monoclinic B3NO6 [C2], start: HSE06 by derived from G₀W₀@HSE06 => ΔE_g (G₀W₀ − HSE06) 3.73 eV